Simulation summary

* tolovkite (IrSbS) (P213), electrons: r2SCAN with spin–orbit coupling Seebeck coefficient α for a doping density of 1e+18/cm³ at 600 K -780 μV K⁻¹, Seebeck coefficient α for a doping density of 1e+19/cm³ at 600 K -582 μV K⁻¹, Seebeck coefficient α for a doping density of 1e+20/cm³ at 600 K -385 μV K⁻¹, Seebeck coefficient α for a doping density of 1e+21/cm³ at 600 K -198 μV K⁻¹
* ordered AgCd0.5Zn1.5GaS4 (P1, no. 1), conduction-band electrons: r2SCAN with spin–orbit coupling Seebeck coefficient α for a doping density of 1e+18/cm³ at 600 K -372 μV K⁻¹, Seebeck coefficient α for a doping density of 1e+19/cm³ at 600 K -186 μV K⁻¹, Seebeck coefficient α for a doping density of 1e+20/cm³ at 600 K -59 μV K⁻¹
* Cu2 Se1 Si1 Te2 (Cmc21, no. 36), conduction-band electrons: r2SCAN with spin–orbit coupling (remark: The undoped crystal's own electrons and holes change the coefficient by 10 μV/K or more up to 10¹⁹ per cm³ at 600 K and up to 10²⁰ at 900 K, and the second set's often at heavier doping and lower temperature too. Those values hang on the gap, and on giving electrons and holes the same relaxation time. r2SCAN usually makes a gap too narrow. HSE06 gives these bands a gap of 0.94 eV) Seebeck coefficient α for a doping density of 1e+18/cm³ at 600 K -281 μV K⁻¹, Seebeck coefficient α for a doping density of 1e+19/cm³ at 600 K -405 μV K⁻¹, Seebeck coefficient α for a doping density of 1e+20/cm³ at 600 K -228 μV K⁻¹, Seebeck coefficient α for a doping density of 1e+21/cm³ at 600 K -78 μV K⁻¹
* N2 Sc1 Y1 (R-3m, no. 166), positive charge carriers (holes): HSE06 with spin–orbit coupling Seebeck coefficient α for a doping density of 1e+18/cm³ at 600 K 591 μV K⁻¹, Seebeck coefficient α for a doping density of 1e+19/cm³ at 600 K 395 μV K⁻¹, Seebeck coefficient α for a doping density of 1e+20/cm³ at 600 K 211 μV K⁻¹, Seebeck coefficient α for a doping density of 1e+21/cm³ at 600 K 72 μV K⁻¹
* ordered Rb1.5Na0.5BeF4 (P-3m1, no. 164), positive charge carriers (holes): r2SCAN with spin–orbit coupling (remark: The holes are so heavy that they may hop rather than move in bands, which the calculation assumes) Seebeck coefficient α for a doping density of 1e+18/cm³ at 600 K 855 μV K⁻¹, Seebeck coefficient α for a doping density of 1e+19/cm³ at 600 K 657 μV K⁻¹, Seebeck coefficient α for a doping density of 1e+20/cm³ at 600 K 459 μV K⁻¹, Seebeck coefficient α for a doping density of 1e+21/cm³ at 600 K 259 μV K⁻¹
* K2 O3 Ti1 (Cmcm, no. 63), conduction-band electrons: r2SCAN with spin–orbit coupling Seebeck coefficient α for a doping density of 1e+18/cm³ at 600 K -714 μV K⁻¹, Seebeck coefficient α for a doping density of 1e+19/cm³ at 600 K -516 μV K⁻¹, Seebeck coefficient α for a doping density of 1e+20/cm³ at 600 K -320 μV K⁻¹, Seebeck coefficient α for a doping density of 1e+21/cm³ at 600 K -140 μV K⁻¹
* K3Sb2(NO3)2F7 (C2/m), electrons: HSE06 with spin–orbit coupling Seebeck coefficient α for a doping density of 1e+18/cm³ at 600 K -725 μV K⁻¹, Seebeck coefficient α for a doping density of 1e+19/cm³ at 600 K -527 μV K⁻¹, Seebeck coefficient α for a doping density of 1e+20/cm³ at 600 K -327 μV K⁻¹, Seebeck coefficient α for a doping density of 1e+21/cm³ at 600 K -114 μV K⁻¹
* ordered Sn0.8Ge0.2Se (I4, no. 79), positive charge carriers (holes): HSE06 with spin–orbit coupling Seebeck coefficient α for a doping density of 1e+18/cm³ at 600 K 100 μV K⁻¹, Seebeck coefficient α for a doping density of 1e+19/cm³ at 600 K 311 μV K⁻¹, Seebeck coefficient α for a doping density of 1e+20/cm³ at 600 K 172 μV K⁻¹, Seebeck coefficient α for a doping density of 1e+21/cm³ at 600 K 72 μV K⁻¹
* Ce1 Hf7 O16 (P-1, no. 2), conduction-band electrons: HSE (remark: The electrons are so heavy that they may hop rather than move in bands, which the calculation assumes) Seebeck coefficient α for a doping density of 1e+18/cm³ at 600 K -816 μV K⁻¹, Seebeck coefficient α for a doping density of 1e+19/cm³ at 600 K -617 μV K⁻¹, Seebeck coefficient α for a doping density of 1e+20/cm³ at 600 K -419 μV K⁻¹, Seebeck coefficient α for a doping density of 1e+21/cm³ at 600 K -220 μV K⁻¹
* La1 O12 Sb5 (R-3m, no. 166), conduction-band electrons: r2SCAN with spin–orbit coupling Seebeck coefficient α for a doping density of 1e+18/cm³ at 600 K -734 μV K⁻¹, Seebeck coefficient α for a doping density of 1e+19/cm³ at 600 K -536 μV K⁻¹, Seebeck coefficient α for a doping density of 1e+20/cm³ at 600 K -338 μV K⁻¹, Seebeck coefficient α for a doping density of 1e+21/cm³ at 600 K -140 μV K⁻¹
* Bi1 O3 Sr1 (C2/c, no. 15), positive charge carriers (holes): HSE06 with spin–orbit coupling Seebeck coefficient α for a doping density of 1e+18/cm³ at 600 K 724 μV K⁻¹, Seebeck coefficient α for a doping density of 1e+19/cm³ at 600 K 525 μV K⁻¹, Seebeck coefficient α for a doping density of 1e+20/cm³ at 600 K 326 μV K⁻¹, Seebeck coefficient α for a doping density of 1e+21/cm³ at 600 K 124 μV K⁻¹
* Bi1 Mg1 O3 (R3, no. 146), conduction-band electrons: HSE06 with spin–orbit coupling Seebeck coefficient α for a doping density of 1e+18/cm³ at 600 K -600 μV K⁻¹, Seebeck coefficient α for a doping density of 1e+19/cm³ at 600 K -402 μV K⁻¹, Seebeck coefficient α for a doping density of 1e+20/cm³ at 600 K -213 μV K⁻¹, Seebeck coefficient α for a doping density of 1e+21/cm³ at 600 K -73 μV K⁻¹
* monazite-type LaAsO4 (P21/c), holes: r2SCAN with spin–orbit coupling Seebeck coefficient α for a doping density of 1e+18/cm³ at 600 K 764 μV K⁻¹, Seebeck coefficient α for a doping density of 1e+19/cm³ at 600 K 565 μV K⁻¹, Seebeck coefficient α for a doping density of 1e+20/cm³ at 600 K 368 μV K⁻¹, Seebeck coefficient α for a doping density of 1e+21/cm³ at 600 K 182 μV K⁻¹
* O6 Sr3 W1 (C2/m, no. 12), positive charge carriers (holes): r2SCAN with spin–orbit coupling Seebeck coefficient α for a doping density of 1e+18/cm³ at 600 K 793 μV K⁻¹, Seebeck coefficient α for a doping density of 1e+19/cm³ at 600 K 595 μV K⁻¹, Seebeck coefficient α for a doping density of 1e+20/cm³ at 600 K 399 μV K⁻¹, Seebeck coefficient α for a doping density of 1e+21/cm³ at 600 K 219 μV K⁻¹
* B5 Cu3 Pt9 (P-62m, no. 189), conduction-band electrons: r2SCAN with spin–orbit coupling (remark: The undoped crystal's own electrons and holes change the coefficient by 10 μV/K or more up to 10²¹ per cm³ at 300 K, up to 10²¹ at 600 K and up to 10²¹ at 900 K, and the second set's often at heavier doping and lower temperature too. Those values hang on the overlap, and on giving electrons and holes the same relaxation time. r2SCAN can close a real gap. HSE06 gives these bands no gap) Seebeck coefficient α for a doping density of 1e+18/cm³ at 600 K -21 μV K⁻¹, Seebeck coefficient α for a doping density of 1e+19/cm³ at 600 K -21 μV K⁻¹, Seebeck coefficient α for a doping density of 1e+20/cm³ at 600 K -21 μV K⁻¹, Seebeck coefficient α for a doping density of 1e+21/cm³ at 600 K -21 μV K⁻¹
* Na2 O13 W4 (C2/m, no. 12), conduction-band electrons: HSE06 with spin–orbit coupling Seebeck coefficient α for a doping density of 1e+18/cm³ at 600 K -618 μV K⁻¹, Seebeck coefficient α for a doping density of 1e+19/cm³ at 600 K -419 μV K⁻¹, Seebeck coefficient α for a doping density of 1e+20/cm³ at 600 K -222 μV K⁻¹, Seebeck coefficient α for a doping density of 1e+21/cm³ at 600 K -46 μV K⁻¹
* double perovskite Sr2YSbO6, positive charge carriers (holes): HSE06 with spin–orbit coupling (remark: The holes are so heavy that they may hop rather than move in bands, which the calculation assumes) Seebeck coefficient α for a doping density of 1e+18/cm³ at 600 K 859 μV K⁻¹, Seebeck coefficient α for a doping density of 1e+19/cm³ at 600 K 660 μV K⁻¹, Seebeck coefficient α for a doping density of 1e+20/cm³ at 600 K 462 μV K⁻¹, Seebeck coefficient α for a doping density of 1e+21/cm³ at 600 K 266 μV K⁻¹
* Ag2 Ge1 P2 (I-42d, no. 122), conduction-band electrons: HSE06 with spin–orbit coupling Seebeck coefficient α for a doping density of 1e+18/cm³ at 600 K -92 μV K⁻¹, Seebeck coefficient α for a doping density of 1e+19/cm³ at 600 K -206 μV K⁻¹, Seebeck coefficient α for a doping density of 1e+20/cm³ at 600 K -69 μV K⁻¹
* ordered ZnSnAs0.5P1.5 (C2, no. 5), positive charge carriers (holes): HSE06 with spin–orbit coupling Seebeck coefficient α for a doping density of 1e+18/cm³ at 600 K 581 μV K⁻¹, Seebeck coefficient α for a doping density of 1e+19/cm³ at 600 K 385 μV K⁻¹, Seebeck coefficient α for a doping density of 1e+20/cm³ at 600 K 208 μV K⁻¹, Seebeck coefficient α for a doping density of 1e+21/cm³ at 600 K 74 μV K⁻¹
* BaB6 (Pm-3m), holes: r2SCAN with spin–orbit coupling (remark: The undoped crystal's own electrons and holes change the coefficient by 10 μV/K or more up to 10¹⁹ per cm³ at 300 K, up to 10²⁰ at 600 K and up to 10²⁰ at 900 K, and the second set's often at heavier doping and lower temperature too. Those values, of which some even have their sign reversed, hang on the gap, and on giving electrons and holes the same relaxation time. r2SCAN usually makes a gap too narrow. HSE06 gives these bands a gap of 0.40 eV) Seebeck coefficient α for a doping density of 1e+18/cm³ at 600 K 2 μV K⁻¹, Seebeck coefficient α for a doping density of 1e+19/cm³ at 600 K 26 μV K⁻¹, Seebeck coefficient α for a doping density of 1e+20/cm³ at 600 K 152 μV K⁻¹, Seebeck coefficient α for a doping density of 1e+21/cm³ at 600 K 90 μV K⁻¹
* bradleyite (Na3Mg(CO3)(PO4)), conduction-band electrons: HSE06 with spin–orbit coupling Seebeck coefficient α for a doping density of 1e+18/cm³ at 600 K -518 μV K⁻¹, Seebeck coefficient α for a doping density of 1e+19/cm³ at 600 K -321 μV K⁻¹, Seebeck coefficient α for a doping density of 1e+20/cm³ at 600 K -142 μV K⁻¹
* O9 P3 Y1 (Cc, no. 9), positive charge carriers (holes): r2SCAN with spin–orbit coupling (remark: The holes are so heavy that they may hop rather than move in bands, which the calculation assumes) Seebeck coefficient α for a doping density of 1e+18/cm³ at 600 K 784 μV K⁻¹, Seebeck coefficient α for a doping density of 1e+19/cm³ at 600 K 586 μV K⁻¹, Seebeck coefficient α for a doping density of 1e+20/cm³ at 600 K 387 μV K⁻¹, Seebeck coefficient α for a doping density of 1e+21/cm³ at 600 K 186 μV K⁻¹
* Ag1 Rh1 S2 (P21/m, no. 11), conduction-band electrons: r2SCAN with spin–orbit coupling (remark: The undoped crystal's own electrons and holes change the coefficient by 10 μV/K or more up to 10¹⁸ per cm³ at 900 K, and the second set's often at heavier doping and lower temperature too. Those values hang on the gap, and on giving electrons and holes the same relaxation time. r2SCAN usually makes a gap too narrow. HSE06 gives these bands a gap of 1.62 eV) Seebeck coefficient α for a doping density of 1e+18/cm³ at 600 K -596 μV K⁻¹, Seebeck coefficient α for a doping density of 1e+19/cm³ at 600 K -400 μV K⁻¹, Seebeck coefficient α for a doping density of 1e+20/cm³ at 600 K -210 μV K⁻¹, Seebeck coefficient α for a doping density of 1e+21/cm³ at 600 K -70 μV K⁻¹
* Ba2 O9 Sr1 Ti3 (Cmm2, no. 35), conduction-band electrons: r2SCAN with spin–orbit coupling Seebeck coefficient α for a doping density of 1e+18/cm³ at 600 K -623 μV K⁻¹, Seebeck coefficient α for a doping density of 1e+19/cm³ at 600 K -426 μV K⁻¹, Seebeck coefficient α for a doping density of 1e+20/cm³ at 600 K -234 μV K⁻¹, Seebeck coefficient α for a doping density of 1e+21/cm³ at 600 K -76 μV K⁻¹